According to r²SCAN, NaB6 in Pm-3m, no. 221 (wavelength: 1240, thickness: 10) has a color coordinate a* of 43, a b* component in CIE L*a*b* color space of 76, a CIELAB chroma C*ab of 87, a total solar absorptance of a smooth, flat surface of 34 %, a visible light transmission (VLT) at 10 nm film thickness of 96 % and a width of the hyperbolic energy window of 0.00 eV.

According to GGA-PBEsol, La3SbSe2 in Immm, no. 71 (wavelength: 633, thickness: 10) has a color coordinate a* of -2, a b* component in CIE L*a*b* color space of -1, a CIELAB chroma C*ab of 2, a total solar absorptance of a smooth, flat surface of 58 %, a visible light transmission (VLT) at 10 nm film thickness of 50 % and a width of the hyperbolic energy window of 0.00 eV.

According to r²SCAN, Mg5Ta3N8 in R-3m, no. 166 (wavelength: 633, thickness: 10) has a color coordinate a* of -2, a b* component in CIE L*a*b* color space of -8, a CIELAB chroma C*ab of 8, a total solar absorptance of a smooth, flat surface of 69 %, a visible light transmission (VLT) at 10 nm film thickness of 78 % and a width of the hyperbolic energy window of 0.11 eV.

At the GGA-PBEsol level, Sc3TiN4 in Cmmm, no. 65 (wavelength: 633, thickness: 10) shows a color coordinate a* of -2, a b* component in CIE L*a*b* color space of -4, a CIELAB chroma C*ab of 5, a total solar absorptance of a smooth, flat surface of 57 %, a visible light transmission (VLT) at 10 nm film thickness of 57 % and a width of the hyperbolic energy window of 0.00 eV.